Computed values

crystal, symmetry, system, theory, remark, result
Bi2PS, R-3m, -, DFT (PBEsol), doubtful, D(E) averaged from about 0.2 eV below to about 0.2 eV above EF 0.412 states/eV per atom
AgCoTa2, Pmm2, using the Mo2CoAg cell parameters, r2SCAN meta-GGA, -, D(E) averaged from about 0.2 eV below to about 0.2 eV above EF 0.919 states/eV per atom; Fermi velocity averaged over the Fermi surface 3.012 10⁵ m/s
FeMnYGe2, I-4m2, "(001) biaxial strain, ε = -0.75%", DFT (PBEsol), -, D(E) averaged from about 0.2 eV below to about 0.2 eV above EF 0.534 states/eV per atom; spin polarization near the Fermi level -23.53 %; maximum spin magnetic moment on a single atom 2.302 μB; E_MAE (easy axis > 0) 0.098 meV per atom; magnetocrystalline anisotropy constant K (K > 0 for an easy axis) 1.003 MJ/m³; μ_orb of the most magnetic element 0.023 μB
AuCeOS, Cmme, applied [010]–[001] shear of +3.6%, PBEsol+SOC, -, D(E) averaged from about 0.2 eV below to about 0.2 eV above EF 1.710 states/eV per atom; maximum spin magnetic moment on a single atom 0.657 μB; largest absolute orbital contribution to an atom's magnetic moment 0.711 μB
WCrOs, Imma, on the lattice of WCrFe, r2SCAN meta-GGA, -, D(E) averaged from about 0.2 eV below to about 0.2 eV above EF 0.729 states/eV per atom
MgAu5Sn, P4/mmm, -, PBEsol+SOC, -, D(E) averaged from about 0.2 eV below to about 0.2 eV above EF 0.387 states/eV per atom
Nb3Ru4In, R-3m, -, DFT-LDA, -, D(E) averaged from about 0.2 eV below to about 0.2 eV above EF 1.058 states/eV per atom
V5Nb, P-3m1, -1% uniaxial deformation along [0001], HLE17, -, D(E) averaged from about 0.2 eV below to about 0.2 eV above EF 1.893 states/eV per atom
TiC, P63/mmc, at 2 GPa, HSE06 hybrid DFT, -, D(E) averaged from about 0.2 eV below to about 0.2 eV above EF 0.166 states/eV per atom; Fermi velocity averaged over the Fermi surface 6.219 10⁵ m/s
CrRaS2, P4/nmm, -, TASK, -, D(E) averaged from about 0.2 eV below to about 0.2 eV above EF 0.117 states/eV per atom; spin polarization near the Fermi level 100 %; maximum spin magnetic moment on a single atom 3.831 μB
Ca6AlSnO2, Fm-3m, +3% biaxial strain in the (001) plane, DFT (PBEsol), -, D(E) averaged from about 0.2 eV below to about 0.2 eV above EF 0.442 states/eV per atom; total energy per atom referenced to zero strain 7.726 meV per atom; ⟨σ∥⟩ (tension positive) 1.983 GPa
Pr2O2Te (praseodymium oxytelluride), P-3m1, -, DFT (PBEsol), -, D(E) averaged from about 0.2 eV below to about 0.2 eV above EF 2.579 states/eV per atom; spin polarization near the Fermi level 100 %; maximum spin magnetic moment on a single atom 1.866 μB
In3ScMg2, Cmmm, using the Mg2YIn3 cell parameters, r2SCAN meta-GGA, -, D(E) averaged from about 0.2 eV below to about 0.2 eV above EF 0.450 states/eV per atom
ZnPdO2, R-3m, applied [1-100]–[0001] shear of +5.4%, HSE06 hybrid DFT, -, D(E) averaged from about 0.2 eV below to about 0.2 eV above EF 0.432 states/eV per atom; Fermi velocity averaged over the Fermi surface 6.562 10⁵ m/s
W2Ru3Ni, Cm, -, rev-vdW-DF2, -, D(E) averaged from about 0.2 eV below to about 0.2 eV above EF 1.077 states/eV per atom
AlGa6Hg, P4/mmm, under 10 GPa pressure, OFR2, doubtful, D(E) averaged from about 0.2 eV below to about 0.2 eV above EF 0.302 states/eV per atom